According to DFT (PBEsol), the (0001) surface of Au6AgSn8 (R-3) (12.5 Å film) has a computed Eg of 0.00 eV.
According to r2SCAN+rVV10, a neutral V_{Ti} center (site 3 of 3) in Ti3Pd4Al (Pmma, No. 51) (32 atoms/cell) has a DOS near EF (about ±0.4 eV) of 0.747 states/eV per atom, a spin polarisation near the Fermi level of 26.30 %, a net spin magnetic moment per cell of 8.795 μ_B and a largest local spin magnetic moment μ_spin of 0.817 μ_B.
At the DFT (PBEsol) level, GaAlAsSb (11-20) (R3m, No. 160) (8.4 Å thick layer) shows an EA of 4.16 eV.
According to hybrid DFT (HSE06), Hf2MnB2 (101) (P4/mbm, No. 127) (4.4 Å thick layer) has a computed Eg of 0.00 eV.
At the DFT (PBEsol) level, MnCu3Te4 (P-43m, No. 215) shows a DOS near EF (about ±0.4 eV) of 0.580 states/eV per atom, a spin polarisation near the Fermi level of 24.26 % and a largest local spin magnetic moment μ_spin of 2.983 μ_B.
According to DFT-LDA, CaHOF (100) (Pmn21, No. 31) (5.3 Å thick layer) has a valence band maximum below the vacuum level of 5.40 eV.
At the TASK level, a S_{O} center in 2H-AgAlO2 (on 1 of 16 sublattice sites) shows a computed largest energy gap near the Fermi level of 2.358 eV and a computed highest occupied to lowest unoccupied eigenvalue gap of 2.358 eV. In the lab, undoped AgAlO2 (orthorhombic β, Pna21) shows a band gap of 2.95 eV.
According to DFT (r2SCAN), a sheet of Ge3Te4 (R-3m) (2 layers) (remark: doubtful) has a DOS near EF (about ±0.2 eV) of 0.566 states/eV per atom.
According to DFT (r2SCAN), CoPtNi2Al2 (P4mm, No. 99) has a formation energy per atom of -0.44 eV per atom.
According to hybrid DFT (HSE06), a P_{O} center in ilmenite-type CaSnO3 (on 1 of 24 sublattice sites) has a unit-cell parameter a of 5.540 Å, a c-axis lattice parameter of 15.55 Å, an average distance from the dopant site to its 4 nearest neighbors of 2.566 Å and a lattice volume change on a per-atom basis of 3.326 %.
At the SCAN+rVV10 level, Sn3PbSe2Te2 (Fmm2, No. 42) shows an excess enthalpy over a mechanical mixture of Pmm2 Pb2SeTe and Pmm2 Sn2SeTe of 3.054 meV per atom.
According to HSEsol, a neutral As_{P} center (site 3 of 4) in Ga6P4AsSb (P3m1, No. 156) (36 atoms/cell) has a computed largest energy gap near the Fermi level of 0.548 eV and a computed highest occupied to lowest unoccupied eigenvalue gap of 0.548 eV.
At the r2SCAN+SOC level, Ca8AuBi5 (I-4, No. 82) shows a computed largest energy gap near the Fermi level of 0.226 eV and a computed highest occupied to lowest unoccupied eigenvalue gap of 0.226 eV.
At the HISS level, Ba2Sr3Ca (Amm2, No. 38) shows an arithmetic mean of the Voigt and Reuss shear moduli of 5.11 GPa, a Hill-averaged Young's modulus of 13.17 GPa, a highest Γ-point phonon frequency of the simulation cell of 99.49 1/cm, an excess enthalpy over a mechanical mixture of P-62m Ba5Ca and P-62m Sr5Ca of 8.377 meV per atom, a Hill-averaged Poisson ratio of 0.288 and a longitudinal sound velocity vl (polycrystalline) of 2.529 km/s.
According to hybrid DFT (HSE06), In3P2As (I-4m2, No. 119) has a computed Eg of 1.02 eV.
At the DFT (r2SCAN) level, Y3AgZn2 (110) (P4/mmm, No. 123) (10.0 Å thick layer) shows a mean distance to the closest neighbouring atom of 3.010 Å, a slab thickness between the outermost nuclei of 7.635 Å and a min. internuclear distance of 2.990 Å.
According to DFT (r2SCAN), a neutral V_{Si} center (site 4 of 5) in ordered Si0.5Sn0.5 (Imm2, No. 44) (Sn-rich limit, 30-atom supercell) (remark: doubtful) has a defect formation enthalpy ΔHf of 1.97 eV.
At the hybrid DFT (HSE06) level, a neutral V_{Mg} center (site 1 of 3) in Mg5Rh6Bi (C2/m, No. 12) (36 atoms/cell) shows a DOS near EF (about ±0.4 eV) of 0.323 states/eV per atom.
According to HISS, 2H-YCuO2 (11-20) (P63/mmc, No. 194) (3.5 Å thick layer) (remark: doubtful: it includes the strain energy of another functional's geometry) has a surface energy σ of 0.89 J/m^2.
At the DFT (PBEsol) level, MgY3Ir2RhZn2 (Amm2, No. 38) shows a V/N of 18.9 Å³/atom.
According to SevenNet-l3i5 (machine-learned potential), AlAsO4 (P21, No. 4) has a formation energy per atom of -1.97 eV per atom. When AlAsO4 (P3121) is measured, the formation enthalpy is -1431.1 kJ/mol (298.15 K).
According to DFT (r2SCAN), a neutral I vacancy (site 2 of 3) in Na4LiI5 (R-3m) (30-atom cell, from the pure elements) has a defect formation enthalpy ΔHf of 4.01 eV.
According to HSEsol+SOC, Ta3WMo2 (Cmmm) has a DOS near EF (about ±0.2 eV) of 0.638 states/eV per atom.
According to PET-OMAD-S (machine-learned potential), CaPdZn2Ge (Imm2) has a lowest q = 0 optical phonon frequency ν_opt (minus sign if imaginary) of 64.72 1/cm.
According to DFT-LDA, CaCu2As2 (11-20) (P-3m1, No. 164) (4.0 Å thick layer) (remark: doubtful: it includes the strain energy of another functional's geometry) has a surface energy σ of 0.81 J/m^2.
According to optB88-vdW, the (100) surface of Ca6AuAg (I4/mmm) (5.2 Å film) (remark: doubtful: it includes the strain energy of another functional's geometry) has a surface energy σ of 0.59 J/m^2.
According to hybrid DFT (HSE06), the (010) surface of Ba2RuO2Se2 (C2/m) (10.0 Å film) has a largest local spin magnetic moment μ_spin of 1.369 μ_B.
At the PET-OMat-S (machine-learned potential) level, MnPdNi6 (P-6m2, No. 187) shows a V/N of 11.7 Å³/atom.
According to DFT (PBEsol), a Ge_{Ni} center in CuAl2-type Ta2Ni (on 1 of 8 sublattice sites) has a substitutional energy of -0.53 eV.
At the DFT (r2SCAN) level, Pb substituting for Co in AuCoO2 (P63/mmc) (25% Pb) shows a unit-cell parameter a of 2.986 Å, a c-axis lattice parameter of 12.51 Å, an average distance from the dopant site to its 6 nearest neighbors of 2.316 Å and a lattice volume change on a per-atom basis of 10.24 %.
At the DFT (r2SCAN) level, a slab cut parallel to the (100) plane of NbPt (thickness t ≈ 9 Å) shows a work function of 4.74 eV.
At the r2SCAN+rVV10 level, Co2PtNi3Al6 (100) (P2/m, No. 10) (18.3 Å thick layer) (remark: doubtful: it includes the strain energy of another functional's geometry) shows a surface energy σ of 2.22 J/m^2.